{"formula": "CO(OH)2⁺ → C(OH)2⁺ + O (gas phase)", "case": "parent molecule: carbonic acid", "xc": "ωB97M-V//ωB97X-D3(BJ)", "remark": "not checked against measurements", "reaction energy for dissociation at 0 K [eV]": 4.65}
{"formula": "dissociation of gas-phase RhF⁺ into Rh⁺ and F", "xc": "ωB97M-V//ωB97X-D3(BJ)", "remark": "not checked against measurements; an atom's spin-orbit lowering may be too small", "reaction energy for dissociation at 0 K [eV]": 2.17}
{"formula": "gas-phase dissociation AlH2(NiPr2)⁺ → AlH2 + NiPr2⁺ (rearranged)", "xc": "ωB97M-V//ωB97X-D3(BJ)", "remark": "not checked against measurements", "reaction energy for dissociation at 0 K [eV]": 1.56}
{"formula": "gas-phase fragmentation of the rearranged CoClBr2⁺ cation to CoClBr⁺ and atomic bromine", "xc": "ωB97M-V//ωB97X-D3(BJ)", "remark": "not checked against measurements; unsure, as CCSD(T) disagrees; an electronic state is unsure", "reaction energy for dissociation at 0 K [eV]": 2.02}
{"formula": "CFBr2⁺ → CFBr⁺ + Br (gas phase)", "xc": "ωB97M-V//ωB97X-D3(BJ)", "remark": "not checked against measurements", "reaction energy for dissociation at 0 K [eV]": 3.72}
{"formula": "the gas-phase dissociation SiMe2(nPr)⁺ → SiMe(nPr)⁺ + CH3", "xc": "ωB97M-V//ωB97X-D3(BJ)", "remark": "not checked against measurements", "reaction energy for dissociation at 0 K [eV]": 4.20}
{"formula": "OH⁺ + N dissociation channel of gaseous N(OH)⁺", "xc": "ωB97M-V//ωB97X-D3(BJ)", "remark": "not checked against measurements", "reaction energy for dissociation at 0 K [eV]": 6.37}
{"formula": "SiOCl2⁺ → SiCl2⁺ + O (gas phase)", "xc": "ωB97M-V//ωB97X-D3(BJ)", "remark": "not checked against measurements", "reaction energy for dissociation at 0 K [eV]": 4.37}
{"formula": "ZrO(OH)2⁺ → Zr(OH)2⁺ + O (gas phase)", "xc": "ωB97M-V//ωB97X-D3(BJ)", "remark": "not checked against measurements", "reaction energy for dissociation at 0 K [eV]": 4.22}
{"formula": "loss of PF3⁺ from gaseous Ni(CO)(PF3)⁺ to leave neutral Ni(CO)", "xc": "ωB97M-V//ωB97X-D3(BJ)", "remark": "not checked against measurements; the double hybrid and the other functionals disagree", "reaction energy for dissociation at 0 K [eV]": 5.74}
{"formula": "the gas-phase dissociation InHMeCl⁻ → InHCl⁻ + CH3", "xc": "ωB97M-V//ωB97X-D3(BJ)", "remark": "not checked against measurements", "reaction energy for dissociation at 0 K [eV]": 1.46}
{"formula": "bond cleavage in isolated MoO(NH2)⁻ giving MoO + NH2⁻", "xc": "ωB97M-V//ωB97X-D3(BJ)", "remark": "not checked against measurements", "reaction energy for dissociation at 0 K [eV]": 4.28}
{"formula": "gas-phase dissociation FeH2(CO)4⁻ (rearranged) → FeH(CO)4⁻ + H", "xc": "ωB97M-V//ωB97X-D3(BJ)", "remark": "not checked against measurements; far from the other functionals; the double hybrid and the other functionals disagree", "reaction energy for dissociation at 0 K [eV]": 0.89}
{"formula": "gas-phase dissociation SiH2(OtBu)⁻ → SiH2 + OtBu⁻", "xc": "ωB97M-V//ωB97X-D3(BJ)", "remark": "not checked against measurements", "reaction energy for dissociation at 0 K [eV]": 3.17}
{"formula": "the gas-phase dissociation ZrOI⁻ → ZrI⁻ + O", "xc": "ωB97M-V//ωB97X-D3(BJ)", "remark": "not checked against measurements; spin-contaminated", "reaction energy for dissociation at 0 K [eV]": 8.14}
{"formula": "elimination of a neutral Zr atom from gaseous Zr(NH2)⁻ to form NH2⁻", "xc": "ωB97M-V//ωB97X-D3(BJ)", "remark": "not checked against measurements; an atom's spin-orbit lowering may be too small", "reaction energy for dissociation at 0 K [eV]": 3.72}
{"formula": "the gas-phase dissociation PtF3⁻ → PtF2⁻ + F", "xc": "ωB97M-V//ωB97X-D3(BJ)", "remark": "not checked against measurements", "reaction energy for dissociation at 0 K [eV]": 2.98}
{"formula": "gas-phase dissociation CoCp(CO)2⁻ → Co(CO)2 + Cp⁻", "xc": "ωB97M-V//ωB97X-D3(BJ)", "remark": "not checked against measurements; unsure, as CCSD(T) disagrees; the double hybrid and the other functionals disagree; spin-contaminated", "reaction energy for dissociation at 0 K [eV]": 2.09}
{"formula": "gas-phase fragmentation of the rearranged CoH2F⁺ cation to CoHF⁺ and atomic hydrogen", "xc": "ωB97M-V//ωB97X-D3(BJ)", "remark": "not checked against measurements; spin-contaminated", "reaction energy for dissociation at 0 K [eV]": 4.10}
{"formula": "gas-phase dissociation GaCl2(OSiMe3)⁺ → GaCl2⁺ + OSiMe3", "xc": "ωB97M-V//ωB97X-D3(BJ)", "remark": "not checked against measurements", "reaction energy for dissociation at 0 K [eV]": 3.22}
{"formula": "the gas-phase dissociation GeMe2(NMe2)⁻ → GeMe(NMe2) + CH3⁻", "xc": "ωB97M-V//ωB97X-D3(BJ)", "remark": "not checked against measurements", "reaction energy for dissociation at 0 K [eV]": 2.70}
{"formula": "gas-phase dissociation MoCpH⁺ → MoCp + H⁺", "xc": "ωB97M-V//ωB97X-D3(BJ)", "remark": "not checked against measurements", "reaction energy for dissociation at 0 K [eV]": 10.24}
{"formula": "gas-phase fragmentation of SnBr3I⁺ to I⁺ and neutral SnBr3", "xc": "ωB97M-V//ωB97X-D3(BJ)", "remark": "not checked against measurements", "reaction energy for dissociation at 0 K [eV]": 2.83}
{"formula": "the gas-phase dissociation Mo(O2CH)3⁻ → Mo(O2CH)2⁻ (rearranged) + O2CH", "xc": "ωB97M-V//ωB97X-D3(BJ)", "remark": "not checked against measurements; a ground state's spin is unsure", "reaction energy for dissociation at 0 K [eV]": 4.81}